DFT results

* RhSi (#62), interstitial helium diffusion, kick-out of Si by He, highest saddle for diffusion along [010], He coordinated by 4 Si and 5 Rh, host Si atoms displaced from their lattice sites: r2SCAN shortest helium-silicon distance 2.15 Å, shortest helium-rhodium distance 2.18 Å, off-centre distance of helium from the closest ideal silicon site (vacated) 1.37 Å, He jump distance 1.59 Å